{"compound": "orthorhombic CaCo2Ga3", "space_group": "Cmcm", "system": "(110) surface", "method": "DFT (r2SCAN)", "γ_surf [J m-2]": 1.25}